DFT results

[GAM] CrP2Se6 (space group R3), ε_biax = +3% in the (0001) plane, all other strains zero: net moment = 0.22 μB/atom
[PBEsol+U] Li2NiO2 (space group P-3m1), spins parallel: net moment = 0.40 μB/atom
[PBEsol] BaLaFeTaO6 (space group Cm): net moment = 0.40 μB/atom
[N12] pyrochlore Gd2Sn2O7: net moment = 1.27 μB/atom